Computed values

Task: estimate the vdW-DF2 result for Hf₂VS₂Se₄ [Cm, #8] ((001) plane strained biaxially by +1%).
Answer: magnetic moment 0.12 μB/atom

Task: estimate the rSCAN result for Co₃Pt₂PdNi₂ [Pmmm, #47] (uniaxial strain ε = +2.4% along [001]).
Answer: magnetic moment 1.10 μB/atom

Task: estimate the r²SCAN result for Si₂CGe [Cmm2, #35] (uniaxial strain ε = +3% along [001]).
Answer: longest distance from C to its first shell of neighbours 2.074 Å and mean transverse strain -0.715 %

Task: estimate the TASK result for CePt₂Zn₃ [P6/mmm, #191].
Answer: magnetic moment 0.17 μB/atom

Q: What does HSE06+BSE give for C₆H₆In₂F₂S₄ [P1̄, #2] (external pressure of 1 GPa)?
A: The binding energy of the lowest direct exciton is 0.857 eV, the energy of the lowest bright exciton is 3.413 eV and the refractive index at 589 nm with excitons is 2.134.

Task: estimate the r2SCAN+D3(BJ) result for Ga₄Al₄TeSe₇ [P3m1, #156] ((0001) plane strained biaxially by -1.5%).
Answer: electron effective mass 0.61 m_e

Q: What does PBEsol give for BaSrSnS4 [P21/m] (remark: doubtful)?
A: The electron effective mass is 0.43 m_e.

Q: What does r²SCAN give for YAuZn₄ [F4̄3m, #216] (cell parameters taken from YRhZn₄)?
A: The reflectance at 589 nm is 66.14 %, the refractive index at 589 nm is 3.672, the extinction coefficient at 589 nm is 4.642, the refractive index at 193 nm is 0.953 and the extinction coefficient at 193 nm is 2.086.

Q: What does HSE06 give for Rb₂SrCaAsP [Pm, #6] (+3% [100] uniaxial strain, lateral dimensions fixed)?
A: The mean distance to the nearest neighbour is 3.178 Å, the shortest distance from As to its first shell of neighbours is 3.064 Å and the longest distance from As to its first shell of neighbours is 3.534 Å.

Q: What does TASK give for Cs₂AgCoCl₆ [P3̄m1, #164] (remark: doubtful)?
A: The electron effective mass is 2.99 m_e.

Task: estimate the PBEsol result for CsCl-type PdAl ((001) plane strained biaxially by -0.8%).
Answer: density of states within about 0.2 eV of the Fermi level 0.315 states/eV per atom and mean Fermi velocity 10.45 10⁵ m/s

Q: What does HSE06 give for Sc3ZrPt2 [P4/mmm]?
A: The density of states within about 0.2 eV of the Fermi level is 0.653 states/eV per atom.